r2SCAN meta-GGA gives Cu₂CdSiSe₃Te(010) surface in Cm (slab thickness = 8.2 Å) an electron affinity of 3.89 eV.

r2SCAN meta-GGA gives RbScTe2 in R-3m a hole mass (harmonic mean over directions) of 0.321 m_e.

HSE06 hybrid DFT predicts that IrPt₈(001) surface in I4/mmm (slab thickness = 5.8 Å) (remark: doubtful: it includes the strain energy of another functional's geometry) has a surface energy of 2.08 J/m2.

HSE06 hybrid DFT gives Zn substituting for Au in Sc4AuCu2Ga in R-3m (1 in 4) a density of states within about 0.4 eV of the Fermi level of 0.503 states/eV per atom.

HISS predicts that La₂NSeF(110) surface in C2/m (slab thickness = 7.6 Å) (remark: doubtful: it includes the strain energy of another functional's geometry) has a surface energy of 1.09 J/m2.

DFT (PBEsol) gives Ru substituting for Fe in L12 Ni3Fe in Pm-3m (1 in 8) a density of states within about 0.4 eV of the Fermi level of 0.946 states/eV per atom, a spin polarisation near the Fermi level of -53.06 %, a net spin moment of the cell of 36.85 μB and a largest spin moment on one atom of 2.954 μB.

HSE06 hybrid DFT gives Rb2AlGaSe3S in P1 a computed band gap of 3.61 eV.

HSE06 hybrid DFT gives a two-dimensional structure of InCl₃ an ionization potential of 9.17 eV.